Simulation summary

Sr2Ti2Sb2OF2 (#139) | RPBE | density of states within about 0.2 eV of the Fermi level 0.412 states/eV per atom
LaLuIn2O6 (#155) | r²SCAN | lowest optical phonon at the zone centre (negative if imaginary) -162.4 cm⁻¹
GeHf2O6 (#21), -2% equibiaxial strain in (100) | r²SCAN | mean electron mass 0.63 m_e
HfZrCo6B (#99), -3.6% biaxial strain in (100), no Poisson relaxation | GGA-PBE | net moment 0.3 μB/atom
HfZr2N3 (P-3m1), +1% biaxial strain in the (0001) plane | SevenNet-0 (machine-learned potential) | volume 12 Å³/atom
VNbC2 (#227) | r²SCAN | density 6.886 g/cm³ | mean distance to the nearest neighbour 2.142 Å | lattice constant a 8.652 Å
NaCuSe (#129), under uniaxial strain of +1% in the [110] direction | GGA-PBEsol | mean transverse strain -0.330 %
ordered Si2.25Ge0.75N4 (#1), -0.5% equibiaxial strain in (100) | GFN1-xTB (tight binding) | calculated smallest direct gap 4.087 eV
NiAl7 (P-6m2), +2.25% biaxial strain in the (0001) plane | PET-OMat-S (machine-learned potential) | energy relative to the unstrained cell 5.918 meV/atom | mean in-plane stress, positive in tension 2.529 GPa
TaSeS (#187) | PBE+D3(BJ) (remark: doubtful) | density of states within about 0.4 eV of the Fermi level 0.627 states/eV per atom
Mg2AlTaO6 (#123) | revTPSS | volume 11 Å³/atom
TiVMn2B2 (#42), +3% [010]/[100] shear strain | SevenNet-l3i5 (machine-learned potential) | energy relative to the unstrained cell 4.924 meV/atom | shear stress 5.219 GPa
CoVO4 (#65) | MACE-MPA-0 (machine-learned potential) | shear modulus (Hill average) 62.61 GPa | Young's modulus (Hill average) 157.9 GPa
TiZr2TaSe8 (#12), -0.75% equibiaxial strain in (100) | GFN1-xTB (tight binding) (remark: doubtful: it relaxed to a cell whose proportions differ from the given one's by over 8%) | volume 21 Å³/atom
HfRuN2 (#156) | LDA | mean Fermi velocity 2.685 10⁵ m/s
LaNdH6 (#166), uniaxial strain ∥ [11-20]: -3%, transverse dimensions constant | GGA-PBE | mean distance to the nearest neighbour 2.309 Å | shortest distance from H to its first shell of neighbours 2.294 Å | longest distance from H to its first shell of neighbours 2.726 Å
rock-salt HgS | GGA-PBEsol | density of states within about 0.2 eV of the Fermi level 0.465 states/eV per atom | mean Fermi velocity 5.884 10⁵ m/s | shear modulus (Hill average) 20.35 GPa | Young's modulus (Hill average) 56.41 GPa | energy relative to the P63mc (form 1) structure 118.1 meV/atom | Poisson's ratio (Hill average) 0.386
Bi2InSbSe6, 2D sheet | PBEsol+D3(BJ) | calculated smallest direct gap 1.173 eV
Ti3C2Ge (#194), -1.2% equibiaxial strain in (0001) | PET-OMAD-S (machine-learned potential) | volume 12 Å³/atom
PtZnSeTe (#123) | r²SCAN | lattice constant a 3.865 Å | lattice constant c 5.446 Å | density 9.534 g/cm³ | mean distance to the nearest neighbour 2.723 Å | shortest distance from Zn to its first shell of neighbours 2.723 Å | longest distance from Zn to its first shell of neighbours 2.733 Å
MnFeCoNi9 (#99) | SCAN | net moment 1.3 μB/atom
Sn2Ge3C7 (#156) | rSCAN | calculated band gap 0.0 eV
ZnGeN2 (R3m) | GGA-PBEsol | shear modulus (Hill average) 77.27 GPa | Young's modulus (Hill average) 200.7 GPa | elastic constant C11 289.0 GPa | elastic constant C12 124.9 GPa | elastic constant C13 86.67 GPa | elastic constant C33 319.5 GPa
TlSe-type InTlTe2 | WC (remark: doubtful: it includes the strain energy of another functional's geometry) | energy of formation -0.3 eV/atom
LiPS3 (C2/m), +2% uniaxial strain along [010], other dimensions held | HSE06@PBE | calculated band gap 2.9 eV
In3As2Sb (#156) | PET-OMat-S (machine-learned potential) | energy of formation -0.2 eV/atom
beta-Cr2N (P-31m), +1.5% biaxial strain in the (0001) plane | PW91 | density of states within about 0.2 eV of the Fermi level 1.010 states/eV per atom
SiO2 (C2/c), -1.5% biaxial strain in the (001) plane | GGA-PBE (remark: doubtful) | hole mass (harmonic mean over directions) 2.692 m_e
Y2BiSbO7 (#74) | HSE06 | calculated band gap 3.9 eV
Ta2TiMoS8 (#25) | optB88-vdW | energy of formation -1.3 eV/atom
WMoSeTe3, sheet | rev-vdW-DF2 (remark: doubtful) | electron affinity 3.6 eV
TaPtS4 (#10), 1.5 GPa | r2SCAN+D3(BJ) | density of states within about 0.2 eV of the Fermi level 0.534 states/eV per atom